Crystal, System, Theory, Remark, "Adsorption energy, with more negative values meaning stronger binding [eV]"
MoCp2Cl2 adsorbed on Mo(110) precovered with 11.4 H per nm², simulation cell of 1.75 nm² in the surface plane, r2SCAN+rVV10//rev-vdW-DF2, the same calculation in rev-vdW-DF2 missed its lab check on clean surfaces; an adsorbed state may be short-lived, -2.53